When Al8Mn4Hf in I4/mmm is calculated with r2SCAN, the energy of formation is -0.32 eV per atom.
When YSbS in I4/mmm is calculated with r2SCAN, the energy of formation is -1.59 eV per atom.